Relaxed structures from a DFT study of these cases:
- (2,4-dimethylpentadienyl)(ethylcyclopentadienyl)ruthenium adsorbed on a full inhibitor layer of 3-hexyne (bound by hexyne → C6H9* + ½ H2; 2.7 per nm²) on bare Cu(111)
- the reaction Ru(EtCp)(dmpd) → C14H19Ru* + H* (by C-H scission; Ru(EtCp)(dmpd) = (2,4-dimethylpentadienyl)(ethylcyclopentadienyl)ruthenium) at a full inhibitor layer of 3-hexyne (bound by hexyne → C6H9* + ½ H2; 2.7 per nm²) on bare Cu(111)
- the reaction Ru(EtCp)(dmpd) → Ru(dmpd)* + EtCp* (Ru(EtCp)(dmpd) = (2,4-dimethylpentadienyl)(ethylcyclopentadienyl)ruthenium) at a full inhibitor layer of 3-hexyne (bound by hexyne → C6H9* + ½ H2; 2.7 per nm²) on bare Cu(111)
- (2,4-dimethylpentadienyl)(ethylcyclopentadienyl)ruthenium adsorbed on a full inhibitor layer of 3-hexyne (bound by hexyne → C6H9* + ½ H2; 2.7 per nm²), less one molecule per cell, on bare Cu(111)
- the reaction Ru(EtCp)(dmpd) → C14H19Ru* + H* (by C-H scission; Ru(EtCp)(dmpd) = (2,4-dimethylpentadienyl)(ethylcyclopentadienyl)ruthenium) at a full inhibitor layer of 3-hexyne (bound by hexyne → C6H9* + ½ H2; 2.7 per nm²), less one molecule per cell, on bare Cu(111)

They can include metastable forms and reference structures, such as a clean host or a free molecule. Learned potentials proposed many of the starting structures, and made any amorphous part.

A slab (C32Cu108H47Ru), relaxed in r2SCAN+rVV10 with the first 54 atoms held:
188
Lattice="13.0813 0 0 -6.5407 11.3288 0 0 0 27.5" pbc="T T F"
Cu 2.907 0 6
Cu 7.267 0 6
Cu 11.628 0 6
Cu 0.727 1.259 6
Cu 5.087 1.259 6
Cu 9.448 1.259 6
Cu -1.454 2.518 6
Cu 2.907 2.518 6
Cu 7.267 2.518 6
Cu 0.727 3.776 6
Cu 5.087 3.776 6
Cu 9.448 3.776 6
Cu -1.454 5.035 6
Cu 2.907 5.035 6
Cu 7.267 5.035 6
Cu -3.634 6.294 6
Cu 0.727 6.294 6
Cu 5.087 6.294 6
Cu -1.454 7.553 6
Cu 2.907 7.553 6
Cu 7.267 7.553 6
Cu -3.634 8.811 6
Cu 0.727 8.811 6
Cu 5.087 8.811 6
Cu -5.814 10.07 6
Cu -1.453 10.07 6
Cu 2.907 10.07 6
Cu 1.454 0 8.055
Cu 5.814 0 8.055
Cu 10.174 0 8.055
Cu -0.727 1.259 8.055
Cu 3.634 1.259 8.055
Cu 7.994 1.259 8.055
Cu 1.454 2.518 8.055
Cu 5.814 2.518 8.055
Cu 10.174 2.518 8.055
Cu -0.727 3.776 8.055
Cu 3.634 3.776 8.055
Cu 7.994 3.776 8.055
Cu -2.907 5.035 8.055
Cu 1.454 5.035 8.055
Cu 5.814 5.035 8.055
Cu -0.727 6.294 8.055
Cu 3.634 6.294 8.055
Cu 7.994 6.294 8.055
Cu -2.907 7.553 8.055
Cu 1.454 7.553 8.055
Cu 5.814 7.553 8.055
Cu -5.087 8.811 8.055
Cu -0.727 8.811 8.055
Cu 3.634 8.811 8.055
Cu -2.907 10.07 8.055
Cu 1.454 10.07 8.055
Cu 5.814 10.07 8.055
Cu 2.18 1.226 10.106
Cu 6.524 1.248 10.132
Cu 10.888 1.236 10.074
Cu 0.004 2.511 10.113
Cu 4.36 2.499 10.097
Cu 8.718 2.506 10.081
Cu -2.173 3.772 10.11
Cu 2.159 3.756 10.087
Cu 6.529 3.796 10.095
Cu -0.004 5.018 10.142
Cu 4.318 5.045 10.134
Cu 8.694 5.024 10.106
Cu -2.176 6.258 10.092
Cu 2.168 6.284 10.081
Cu 6.514 6.295 10.102
Cu 0.007 7.525 10.1
Cu 4.371 7.542 10.135
Cu 8.712 7.54 10.083
Cu -2.172 8.812 10.079
Cu 2.179 8.815 10.075
Cu 6.533 8.782 10.128
Cu 4.371 10.033 10.121
Cu -4.348 10.069 10.098
Cu -0.019 10.085 10.119
Cu -2.168 11.325 10.107
Cu 2.141 11.323 10.118
Cu 6.526 11.306 10.076
Cu 0.73 1.181 12.12
Cu 9.441 1.259 12.109
Cu 11.604 2.443 12.095
Cu 2.891 2.492 12.094
Cu 7.27 2.581 12.088
Cu 5.05 3.783 12.098
Cu 9.422 3.767 12.109
Cu -3.6 6.265 12.105
Cu -1.458 7.539 12.073
Cu 2.882 7.577 12.086
Cu -3.622 8.775 12.098
Cu 0.74 8.813 12.079
Cu -5.774 10.076 12.089
Cu 2.9 10.079 12.116
Cu 5.087 11.303 12.121
Cu 5.079 1.357 12.226
Cu 0.704 3.62 12.233
Cu -1.471 5.004 12.23
Cu 2.796 5.006 12.179
Cu 7.222 5.085 12.194
Cu 4.962 6.225 12.247
Cu 0.739 6.38 12.197
Cu 7.38 7.551 12.174
Cu -1.485 9.969 12.193
Cu -3.577 11.309 12.199
Cu 7.276 0.013 12.263
Cu 5.095 8.817 12.266
C 5.739 0.08 13.738
C 0.014 4.888 13.734
C 1.357 5.036 13.677
C 6.581 6.385 13.678
C 5.669 7.401 13.734
C -2.148 11.3 13.692
C -1.216 4.99 14.354
C 5.266 8.539 14.41
C 0.415 11.278 14.383
H 9.977 0.867 14.568
H -1.751 4.068 14.557
H 4.206 8.677 14.612
H 0.438 9.13 14.585
H 7.475 0.855 14.681
H 2.978 2.076 14.796
H 3.2 4.745 14.757
H 8.009 5.212 14.775
H -1.169 7.112 14.75
H 7.246 9.261 14.839
H -3.937 10.925 14.832
H 5.795 4.007 14.891
H 2.526 7.176 14.887
C 3.601 0.014 14.995
C 2.169 5.046 14.965
C 7.076 5.749 14.972
C -1.652 6.206 15.127
H -2.733 6.348 15.061
C 0.813 10.018 15.103
H 5.962 10.44 15.142
H 8.236 2.839 15.155
C 6.223 9.381 15.208
H 1.899 9.943 15.185
C 10.124 1.654 15.297
C 3.477 1.436 15.532
C 9.21 2.701 15.603
C 6.062 4.799 15.6
C 2.156 6.433 15.601
H 4.461 1.865 15.738
H 1.749 4.304 15.655
H 7.311 6.559 15.676
H -2.43 10.706 15.728
H 5.148 5.331 15.873
H 1.144 6.726 15.887
H 12.181 1.242 16.097
C 11.284 1.845 16.118
H 0.403 10.019 16.12
H -1.394 6.093 16.189
H 6.203 9.092 16.267
H 2.89 1.453 16.454
H 6.472 4.332 16.5
H 2.791 6.462 16.49
C 9.792 3.53 16.606
C 11.086 3.008 16.93
H 9.332 4.409 17.035
H -0.318 4.262 17.211
H 3.923 10.106 17.204
Ru 9.563 1.459 17.406
H 6.719 1.623 17.527
C -0.965 3.62 17.825
H 2.211 10.169 17.793
C 3.174 10.661 17.766
H 0.76 11.28 17.909
C 7.512 1.01 17.951
H -0.318 2.826 18.209
H 5.741 10.98 18.467
H -2.144 5.266 18.614
C 10.218 0.052 18.892
H 7.182 3.475 18.927
C -1.537 4.434 18.977
C 8.192 1.588 19.065
C 5.11 11.222 19.325
C 9.427 1.049 19.542
H -2.173 3.811 19.608
H -0.74 4.852 19.594
C 7.699 2.873 19.676
H 12.041 0.795 19.8
H 5.201 10.396 20.037
H 8.508 3.468 20.103
H 9.922 1.612 20.33
H 6.977 2.658 20.471

A slab (C32Cu108H47Ru), relaxed in r2SCAN+rVV10 with the first 54 atoms held:
188
Lattice="13.0813 0 0 -6.5407 11.3288 0 0 0 27.5" pbc="T T F"
Cu 2.907 0 6
Cu 7.267 0 6
Cu 11.628 0 6
Cu 0.727 1.259 6
Cu 5.087 1.259 6
Cu 9.448 1.259 6
Cu -1.454 2.518 6
Cu 2.907 2.518 6
Cu 7.267 2.518 6
Cu 0.727 3.776 6
Cu 5.087 3.776 6
Cu 9.448 3.776 6
Cu -1.454 5.035 6
Cu 2.907 5.035 6
Cu 7.267 5.035 6
Cu -3.634 6.294 6
Cu 0.727 6.294 6
Cu 5.087 6.294 6
Cu -1.454 7.553 6
Cu 2.907 7.553 6
Cu 7.267 7.553 6
Cu -3.634 8.811 6
Cu 0.727 8.811 6
Cu 5.087 8.811 6
Cu -5.814 10.07 6
Cu -1.453 10.07 6
Cu 2.907 10.07 6
Cu 1.454 0 8.055
Cu 5.814 0 8.055
Cu 10.174 0 8.055
Cu -0.727 1.259 8.055
Cu 3.634 1.259 8.055
Cu 7.994 1.259 8.055
Cu 1.454 2.518 8.055
Cu 5.814 2.518 8.055
Cu 10.174 2.518 8.055
Cu -0.727 3.776 8.055
Cu 3.634 3.776 8.055
Cu 7.994 3.776 8.055
Cu -2.907 5.035 8.055
Cu 1.454 5.035 8.055
Cu 5.814 5.035 8.055
Cu -0.727 6.294 8.055
Cu 3.634 6.294 8.055
Cu 7.994 6.294 8.055
Cu -2.907 7.553 8.055
Cu 1.454 7.553 8.055
Cu 5.814 7.553 8.055
Cu -5.087 8.811 8.055
Cu -0.727 8.811 8.055
Cu 3.634 8.811 8.055
Cu -2.907 10.07 8.055
Cu 1.454 10.07 8.055
Cu 5.814 10.07 8.055
Cu 2.182 1.228 10.106
Cu 6.527 1.25 10.134
Cu 10.889 1.238 10.073
Cu 0.005 2.513 10.114
Cu 4.363 2.501 10.096
Cu 8.72 2.507 10.081
Cu -2.172 3.775 10.111
Cu 2.16 3.757 10.088
Cu 6.531 3.798 10.096
Cu -0.003 5.019 10.143
Cu 4.319 5.046 10.134
Cu 8.696 5.026 10.107
Cu -2.175 6.26 10.092
Cu 2.17 6.285 10.08
Cu 6.516 6.297 10.103
Cu 0.008 7.527 10.098
Cu 4.372 7.544 10.133
Cu 8.714 7.542 10.082
Cu -2.17 8.815 10.079
Cu 2.181 8.817 10.073
Cu 6.535 8.785 10.127
Cu 4.372 10.036 10.12
Cu -4.346 10.071 10.098
Cu -0.018 10.088 10.12
Cu -2.167 11.326 10.107
Cu 2.142 11.325 10.119
Cu 6.528 11.308 10.075
Cu 0.732 1.184 12.117
Cu 9.442 1.261 12.111
Cu 11.604 2.444 12.095
Cu 2.894 2.494 12.093
Cu 7.272 2.583 12.09
Cu 5.053 3.785 12.099
Cu 9.422 3.768 12.11
Cu -3.598 6.267 12.105
Cu -1.456 7.54 12.072
Cu 2.883 7.578 12.082
Cu -3.62 8.777 12.098
Cu 0.741 8.812 12.076
Cu -5.77 10.079 12.089
Cu 2.901 10.082 12.114
Cu 5.089 11.307 12.118
Cu 5.082 1.358 12.223
Cu 0.704 3.623 12.233
Cu -1.471 5.005 12.232
Cu 2.796 5.007 12.179
Cu 7.221 5.091 12.196
Cu 4.963 6.228 12.246
Cu 0.741 6.378 12.191
Cu 7.381 7.555 12.173
Cu -1.482 9.972 12.193
Cu -3.574 11.311 12.201
Cu 7.279 0.013 12.27
Cu 5.096 8.823 12.257
C 5.74 0.065 13.738
C 0.013 4.887 13.742
C 1.355 5.034 13.676
C 6.574 6.401 13.679
C 5.661 7.414 13.737
C -2.148 11.311 13.694
C -1.217 4.986 14.359
C 5.239 8.553 14.399
C 0.415 11.256 14.386
H 0.454 9.103 14.547
H 9.997 0.899 14.617
H -1.75 4.062 14.562
H 4.176 8.677 14.59
H 7.467 0.83 14.707
H 3.205 4.76 14.749
H 2.883 2.063 14.751
H 8.006 5.233 14.771
H -1.168 7.107 14.756
H 2.513 7.191 14.841
H 7.201 9.318 14.841
H 5.792 4.02 14.871
H -3.912 10.91 14.866
C 3.611 0.041 15.003
C 2.175 5.062 14.959
C 7.07 5.762 14.971
H -2.738 6.349 15.043
H 8.241 2.881 15.101
C -1.659 6.203 15.127
C 0.802 9.986 15.094
H 5.889 10.465 15.143
C 6.175 9.412 15.205
H 1.885 9.918 15.211
C 10.113 1.689 15.348
C 3.44 1.476 15.49
H 4.41 1.958 15.637
C 9.193 2.746 15.597
C 6.06 4.803 15.59
C 2.162 6.458 15.574
H 1.761 4.329 15.662
H 7.299 6.569 15.68
H -2.389 10.781 15.755
H 5.146 5.329 15.872
H 1.152 6.749 15.871
H 0.355 9.959 16.096
C 11.235 1.884 16.22
H -1.417 6.091 16.192
H 12.126 1.274 16.257
H 6.155 9.117 16.263
H 2.89 1.503 16.434
H 6.474 4.324 16.482
H 2.81 6.508 16.452
C 9.734 3.588 16.611
C 11.009 3.063 17.001
H 9.262 4.476 17.006
H -0.389 4.296 17.339
H 3.84 10.178 17.337
Ru 9.454 1.528 17.432
H 6.603 1.667 17.395
H 7.18 0.011 17.844
H 2.099 10.242 17.83
C 3.058 10.74 17.844
C 7.378 1.073 17.874
C -1.079 3.68 17.933
H -0.467 2.884 18.367
H -2.259 5.37 18.624
H 5.577 11.081 18.688
H 6.965 3.548 18.786
C 10.034 0.157 18.982
C 7.991 1.68 19.011
C -1.696 4.529 19.035
C 11.439 0.017 19.501
C 9.202 1.16 19.567
C 7.458 2.972 19.57
H 10.699 3.932 19.639
H -0.925 4.938 19.69
H 11.798 0.936 19.969
H 8.243 3.587 20.012
H 4.952 10.543 20.244
H 6.709 2.768 20.342
H 9.647 1.742 20.37

A slab (C18Cu108H27), relaxed in r2SCAN+rVV10 with the first 54 atoms held:
153
Lattice="13.0813 0 0 -6.5407 11.3288 0 0 0 25" pbc="T T F"
Cu 2.907 0 6
Cu 7.267 0 6
Cu 11.628 0 6
Cu 0.727 1.259 6
Cu 5.087 1.259 6
Cu 9.448 1.259 6
Cu -1.454 2.518 6
Cu 2.907 2.518 6
Cu 7.267 2.518 6
Cu 0.727 3.776 6
Cu 5.087 3.776 6
Cu 9.448 3.776 6
Cu -1.454 5.035 6
Cu 2.907 5.035 6
Cu 7.267 5.035 6
Cu -3.634 6.294 6
Cu 0.727 6.294 6
Cu 5.087 6.294 6
Cu -1.454 7.553 6
Cu 2.907 7.553 6
Cu 7.267 7.553 6
Cu -3.634 8.811 6
Cu 0.727 8.811 6
Cu 5.087 8.811 6
Cu -5.814 10.07 6
Cu -1.453 10.07 6
Cu 2.907 10.07 6
Cu 1.454 0 8.056
Cu 5.814 0 8.056
Cu 10.174 0 8.056
Cu -0.727 1.259 8.056
Cu 3.634 1.259 8.056
Cu 7.994 1.259 8.056
Cu 1.454 2.518 8.056
Cu 5.814 2.518 8.056
Cu 10.174 2.518 8.056
Cu -0.727 3.776 8.056
Cu 3.634 3.776 8.056
Cu 7.994 3.776 8.056
Cu -2.907 5.035 8.056
Cu 1.454 5.035 8.056
Cu 5.814 5.035 8.056
Cu -0.727 6.294 8.056
Cu 3.634 6.294 8.056
Cu 7.994 6.294 8.056
Cu -2.907 7.553 8.056
Cu 1.454 7.553 8.056
Cu 5.814 7.553 8.056
Cu -5.087 8.811 8.056
Cu -0.727 8.811 8.056
Cu 3.634 8.811 8.056
Cu -2.907 10.07 8.056
Cu 1.454 10.07 8.056
Cu 5.814 10.07 8.056
Cu 2.191 1.229 10.107
Cu 6.522 1.248 10.119
Cu 10.901 1.24 10.077
Cu 0.016 2.506 10.113
Cu 4.381 2.53 10.126
Cu 8.737 2.502 10.074
Cu -2.152 3.774 10.112
Cu 2.164 3.762 10.086
Cu 6.536 3.773 10.069
Cu 0 5.022 10.148
Cu 4.318 5.04 10.125
Cu 8.709 5.014 10.107
Cu -2.167 6.259 10.097
Cu 2.17 6.293 10.084
Cu 6.529 6.275 10.138
Cu 0 7.53 10.101
Cu 4.359 7.526 10.116
Cu 8.691 7.527 10.115
Cu -2.191 8.807 10.088
Cu 2.167 8.819 10.073
Cu 6.542 8.774 10.11
Cu -4.355 10.066 10.11
Cu -0.031 10.086 10.119
Cu 4.354 10.064 10.077
Cu -2.174 11.328 10.105
Cu 2.143 11.323 10.121
Cu 6.53 11.3 10.08
Cu 0.751 1.167 12.114
Cu 9.475 1.247 12.123
Cu 11.636 2.434 12.106
Cu 2.911 2.513 12.083
Cu 7.318 2.516 12.06
Cu 9.487 3.73 12.116
Cu -3.599 6.25 12.1
Cu -1.47 7.542 12.086
Cu 2.878 7.621 12.108
Cu -3.669 8.754 12.114
Cu 0.718 8.826 12.081
Cu 5.05 8.845 12.1
Cu 7.278 10.049 12.116
Cu 2.906 10.084 12.122
Cu 5.094 11.3 12.134
Cu 7.275 0.004 12.235
Cu 5.081 1.372 12.213
Cu 0.723 3.615 12.226
Cu 5.114 3.86 12.16
Cu 2.801 5.035 12.17
Cu 7.354 4.955 12.166
Cu 4.951 6.336 12.23
Cu 0.747 6.401 12.182
Cu -1.514 9.971 12.2
Cu -3.576 11.308 12.198
Cu -1.452 5.014 12.271
Cu 7.24 7.541 12.256
C 0.048 4.803 13.711
C 5.965 5.028 13.682
C 1.382 5.087 13.661
C -2.088 11.319 13.691
C 5.785 0.191 13.778
C 6.285 6.34 13.763
C 7.024 0.104 14.373
C -1.12 4.948 14.434
C 6.94 7.389 14.379
H 7.574 1.029 14.537
H 6.384 8.309 14.543
H -1.729 4.066 14.614
H 4.887 3.492 14.742
H 2.933 7.182 14.723
H -4.001 11.161 14.677
H -0.958 7.055 14.845
H 0.414 9.33 14.825
C 3.585 0.008 14.946
H 6.61 3.474 14.946
C 5.747 4.152 14.91
H 3.14 4.717 14.853
H 8.646 6.229 14.943
C 2.154 5.17 14.972
H -4.171 7.977 15.025
H 2.023 10.05 14.97
C 0.958 10.225 15.136
C 8.181 7.184 15.201
C -1.359 6.148 15.306
H 3.627 1.015 15.378
C 2.316 6.618 15.431
H -2.419 6.303 15.493
H 1.351 7.12 15.499
H -2.414 9.314 15.493
H 1.62 4.59 15.734
C -2.495 10.298 15.963
C 5.607 4.896 16.231
H 4.827 5.655 16.175
H 0.804 10.366 16.213
H -0.864 6.016 16.277
H 7.944 7.179 16.272
H 2.794 6.659 16.413
H -1.516 10.553 16.37
H 6.537 5.396 16.501
H -3.203 10.227 16.791
H 5.352 4.2 17.033

A slab (C32Cu108H47Ru), relaxed in r2SCAN+rVV10 with the first 54 atoms held:
188
Lattice="13.0813 0 0 -6.5407 11.3288 0 0 0 27.5" pbc="T T F"
Cu 2.907 0 6
Cu 7.267 0 6
Cu 11.628 0 6
Cu 0.727 1.259 6
Cu 5.087 1.259 6
Cu 9.448 1.259 6
Cu -1.454 2.518 6
Cu 2.907 2.518 6
Cu 7.267 2.518 6
Cu 0.727 3.776 6
Cu 5.087 3.776 6
Cu 9.448 3.776 6
Cu -1.454 5.035 6
Cu 2.907 5.035 6
Cu 7.267 5.035 6
Cu -3.634 6.294 6
Cu 0.727 6.294 6
Cu 5.087 6.294 6
Cu -1.454 7.553 6
Cu 2.907 7.553 6
Cu 7.267 7.553 6
Cu -3.634 8.811 6
Cu 0.727 8.811 6
Cu 5.087 8.811 6
Cu -5.814 10.07 6
Cu -1.453 10.07 6
Cu 2.907 10.07 6
Cu 1.454 0 8.055
Cu 5.814 0 8.055
Cu 10.174 0 8.055
Cu -0.727 1.259 8.055
Cu 3.634 1.259 8.055
Cu 7.994 1.259 8.055
Cu 1.454 2.518 8.055
Cu 5.814 2.518 8.055
Cu 10.174 2.518 8.055
Cu -0.727 3.776 8.055
Cu 3.634 3.776 8.055
Cu 7.994 3.776 8.055
Cu -2.907 5.035 8.055
Cu 1.454 5.035 8.055
Cu 5.814 5.035 8.055
Cu -0.727 6.294 8.055
Cu 3.634 6.294 8.055
Cu 7.994 6.294 8.055
Cu -2.907 7.553 8.055
Cu 1.454 7.553 8.055
Cu 5.814 7.553 8.055
Cu -5.087 8.811 8.055
Cu -0.727 8.811 8.055
Cu 3.634 8.811 8.055
Cu -2.907 10.07 8.055
Cu 1.454 10.07 8.055
Cu 5.814 10.07 8.055
Cu 8.695 0.011 10.11
Cu 2.168 1.225 10.12
Cu 6.519 1.246 10.123
Cu 10.907 1.252 10.119
Cu 4.354 2.496 10.1
Cu 8.71 2.513 10.05
Cu 2.141 3.747 10.082
Cu 6.529 3.797 10.086
Cu -0.003 5.011 10.139
Cu 4.317 5.04 10.11
Cu 8.7 5.01 10.117
Cu -2.175 6.236 10.095
Cu 2.174 6.284 10.07
Cu 6.516 6.296 10.094
Cu 0.004 7.526 10.085
Cu 8.712 7.532 10.089
Cu 4.369 7.553 10.114
Cu -2.176 8.799 10.064
Cu 2.179 8.819 10.058
Cu 6.546 8.777 10.114
Cu -4.341 10.067 10.088
Cu -0.021 10.083 10.093
Cu 4.386 10.057 10.132
Cu -2.171 11.326 10.099
Cu 6.526 11.314 10.091
Cu -0.039 2.51 10.201
Cu -2.154 3.74 10.18
Cu 0.742 1.191 12.15
Cu 9.396 1.282 12.085
Cu 2.895 2.495 12.094
Cu 7.234 2.584 12.065
Cu 5.039 3.786 12.086
Cu 9.404 3.793 12.137
Cu 2.816 5.008 12.137
Cu -3.596 6.255 12.11
Cu 0.757 6.407 12.144
Cu -1.457 7.534 12.055
Cu 2.892 7.61 12.066
Cu -3.625 8.759 12.09
Cu 0.741 8.826 12.055
Cu -1.494 9.958 12.145
Cu -5.748 10.066 12.072
Cu 2.909 10.088 12.086
Cu 5.073 1.353 12.248
Cu 7.213 5.082 12.189
Cu 4.953 6.245 12.183
Cu 7.37 7.522 12.189
Cu 5.131 8.816 12.223
Cu -3.567 11.306 12.204
Cu 0.726 11.322 12.203
Cu 5.11 11.296 12.173
Cu 0.713 3.65 12.265
Cu -1.435 5.007 12.259
Cu 11.624 2.364 12.7
H 9.899 2.548 13.073
C 5.796 0.104 13.718
C 0.13 5.051 13.717
C 1.477 5.15 13.651
C 6.397 6.251 13.668
C 5.714 7.42 13.731
C -2.081 11.212 13.681
C 0.492 11.289 14.321
C -1.083 5.202 14.359
C 5.501 8.623 14.365
H 9.708 0.413 14.451
H 7.607 0.862 14.509
C 11.712 1.434 14.478
H -1.041 7.357 14.467
H 2.737 7.408 14.538
H 1.511 1.745 14.62
H 4.492 8.955 14.597
H -1.574 4.298 14.724
H 7.256 4.59 14.725
H 3.32 4.941 14.748
H 7.595 8.904 14.714
H 0.386 9.177 14.719
H 6.651 10.405 14.74
H 2.614 0.006 14.787
H -3.121 8.964 14.846
H 9.02 3.757 14.929
C 2.307 5.318 14.92
C 6.586 5.424 14.935
C 10.624 0.615 14.99
C -1.482 6.505 14.997
H -2.565 6.637 14.989
C 6.645 9.349 15.016
H 1.968 9.89 15.036
C -2.874 11.106 14.973
C 0.892 10.067 15.101
H 5.615 4.97 15.171
H 0.75 3.162 15.261
C 2.368 6.778 15.356
C -0.377 1.407 15.524
C 0.938 2.114 15.486
H 1.377 7.144 15.631
C -2.776 9.707 15.572
H 4.043 0.524 15.681
H 7.237 2.41 15.686
H 1.869 4.72 15.726
H -1.749 9.458 15.841
C 9.48 3.825 15.913
H 8.037 6.724 15.883
H -1.14 6.545 16.04
H 9.858 4.813 16.135
C 7.099 6.22 16.128
H 6.567 9.302 16.108
H 3.038 6.899 16.211
H 0.634 10.182 16.162
C 10.964 0.073 16.268
Ru 10.839 2.242 16.448
H 6.377 6.976 16.438
H -3.398 9.628 16.468
C 12.254 0.577 16.603
H 2.721 2.514 16.643
C 7.531 2.383 16.735
C 1.771 1.987 16.752
C 8.876 3.026 16.932
H 3.828 10.72 16.862
H 1.998 0.943 16.98
H 7.289 5.554 16.971
H 7.499 1.35 17.088
H -1.793 4.862 17.241
H 6.772 2.949 17.288
H 12.806 0.359 17.506
H 1.248 2.407 17.613
C -1.399 3.908 17.558
H -0.326 3.929 17.739
C 9.57 2.746 18.147
C 10.932 3.064 18.431
H 9.094 2.029 18.812
H -0.431 2.246 19.423
C 11.585 2.387 19.606
H 11.137 1.415 19.822
H -1.592 3.012 20.499

A slab (C32Cu108H47Ru), relaxed in r2SCAN+rVV10 with the first 54 atoms held:
188
Lattice="13.0813 0 0 -6.5407 11.3288 0 0 0 27.5" pbc="T T F"
Cu 2.907 0 6
Cu 7.267 0 6
Cu 11.628 0 6
Cu 0.727 1.259 6
Cu 5.087 1.259 6
Cu 9.448 1.259 6
Cu -1.454 2.518 6
Cu 2.907 2.518 6
Cu 7.267 2.518 6
Cu 0.727 3.776 6
Cu 5.087 3.776 6
Cu 9.448 3.776 6
Cu -1.454 5.035 6
Cu 2.907 5.035 6
Cu 7.267 5.035 6
Cu -3.634 6.294 6
Cu 0.727 6.294 6
Cu 5.087 6.294 6
Cu -1.454 7.553 6
Cu 2.907 7.553 6
Cu 7.267 7.553 6
Cu -3.634 8.811 6
Cu 0.727 8.811 6
Cu 5.087 8.811 6
Cu -5.814 10.07 6
Cu -1.453 10.07 6
Cu 2.907 10.07 6
Cu 1.454 0 8.055
Cu 5.814 0 8.055
Cu 10.174 0 8.055
Cu -0.727 1.259 8.055
Cu 3.634 1.259 8.055
Cu 7.994 1.259 8.055
Cu 1.454 2.518 8.055
Cu 5.814 2.518 8.055
Cu 10.174 2.518 8.055
Cu -0.727 3.776 8.055
Cu 3.634 3.776 8.055
Cu 7.994 3.776 8.055
Cu -2.907 5.035 8.055
Cu 1.454 5.035 8.055
Cu 5.814 5.035 8.055
Cu -0.727 6.294 8.055
Cu 3.634 6.294 8.055
Cu 7.994 6.294 8.055
Cu -2.907 7.553 8.055
Cu 1.454 7.553 8.055
Cu 5.814 7.553 8.055
Cu -5.087 8.811 8.055
Cu -0.727 8.811 8.055
Cu 3.634 8.811 8.055
Cu -2.907 10.07 8.055
Cu 1.454 10.07 8.055
Cu 5.814 10.07 8.055
Cu 8.734 2.514 10.041
Cu 4.368 0 10.093
Cu 8.693 0.004 10.105
Cu 2.184 1.232 10.105
Cu 6.524 1.256 10.122
Cu 10.913 1.26 10.14
Cu 4.379 2.529 10.125
Cu 2.154 3.757 10.075
Cu 6.541 3.773 10.073
Cu -0.004 5.018 10.134
Cu 4.321 5.039 10.107
Cu 8.708 5.002 10.121
Cu -2.174 6.241 10.085
Cu 2.17 6.294 10.073
Cu 6.533 6.279 10.136
Cu -0.005 7.526 10.087
Cu 4.362 7.533 10.1
Cu 8.688 7.526 10.116
Cu -2.2 8.796 10.072
Cu 2.171 8.82 10.054
Cu 6.546 8.774 10.107
Cu -4.354 10.068 10.102
Cu -0.031 10.079 10.091
Cu 4.372 10.09 10.093
Cu 6.526 11.311 10.097
Cu -0.016 2.512 10.181
Cu -2.147 3.734 10.205
Cu 0.786 1.182 12.118
Cu 9.418 1.271 12.089
Cu 2.921 2.517 12.079
Cu 7.292 2.529 12.088
Cu 5.112 3.856 12.147
Cu 2.822 5.034 12.127
Cu 9.47 6.249 12.095
Cu -1.477 7.529 12.056
Cu 2.886 7.627 12.087
Cu -3.674 8.746 12.109
Cu 0.726 8.816 12.053
Cu 5.055 8.847 12.088
Cu -1.52 9.942 12.148
Cu -5.792 10.051 12.108
Cu 2.903 10.079 12.082
Cu 5.084 1.363 12.232
Cu 0.742 3.672 12.227
Cu 9.472 3.749 12.183
Cu 7.32 4.99 12.175
Cu 4.954 6.341 12.195
Cu 0.749 6.409 12.157
Cu -3.565 11.304 12.187
Cu 0.709 11.288 12.179
Cu 5.11 11.3 12.214
Cu -1.441 5.005 12.257
Cu 7.239 7.556 12.28
Cu 11.667 2.383 12.498
H 8.679 2.513 13.067
C 1.44 5.141 13.649
C 5.803 0.108 13.717
C 0.099 5.002 13.737
C 5.938 5.071 13.692
C -2.076 11.231 13.661
C 6.212 6.39 13.789
H 9.616 0.363 14.241
C 11.626 1.397 14.257
C 0.503 11.262 14.299
C -1.122 5.151 14.366
C 6.784 7.48 14.408
H 7.643 0.823 14.465
H 1.513 1.656 14.469
H 6.191 8.391 14.477
H 3.273 5.706 14.596
H -0.996 7.291 14.556
C 10.567 0.511 14.735
H 4.647 3.693 14.713
H -1.637 4.245 14.691
H -3.949 10.991 14.698
H 0.292 9.173 14.772
H 1.956 9.759 14.836
H 6.342 3.384 14.89
C 5.605 4.194 14.891
C 2.32 5.253 14.885
H -2.591 6.628 14.916
C -2.9 11.192 14.937
C -1.522 6.448 15.015
C 0.917 10.024 15.05
H 0.68 3.05 15.093
H 8.623 3.366 15.163
H 2.558 4.237 15.218
H 8.464 6.415 15.199
H -4.41 8.179 15.172
C -0.418 1.258 15.267
C 0.881 1.999 15.305
C 7.956 7.371 15.339
H 3.675 0.863 15.379
H -2.306 9.177 15.465
H 1.439 7.056 15.693
C -2.395 10.158 15.938
C 4.431 11.15 15.916
C 9.251 3.45 16.048
C 1.7 6.048 16.025
H -1.276 6.44 16.085
H 0.828 10.178 16.132
C 12.274 0.285 16.239
H 7.17 1.733 16.162
H 9.602 4.46 16.219
C 5.602 4.9 16.24
H 4.969 5.79 16.222
Ru 10.832 1.987 16.323
H -1.417 10.433 16.331
H 0.796 5.567 16.398
H 7.621 7.431 16.381
H 6.61 5.207 16.522
H 3.863 10.405 16.456
C 1.645 1.873 16.615
H 2.578 2.44 16.58
H 1.9 0.836 16.841
H -3.088 10.069 16.778
H 2.407 6.133 16.855
H 5.225 4.23 17.017
C 8.898 2.587 17.132
H -1.933 4.615 17.134
H 6.317 11.306 17.095
C 7.604 1.821 17.155
H 1.055 2.258 17.445
C -1.406 3.702 17.368
H -0.326 3.829 17.395
H 7.723 0.822 17.578
H 6.879 2.362 17.774
C 9.792 2.344 18.214
C 11.143 2.78 18.315
H 9.481 1.578 18.921
H -0.041 2.151 19.121
C -1.094 2.166 19.398
H 11.676 1.147 19.634
H -1.178 2.765 20.311
